DFT results

low-density a-InGaZnO$_4$ (ρ = 4.75 g/cm³), O atom (bonded to 3 In at 2.12 to 2.38 Å), defect-free, quenched sample 3 by HSE06 on r2SCAN geometries (remark: such values missed their lab check; a learned potential made the glass) → C_Q(¹⁷O) 5.99 MHz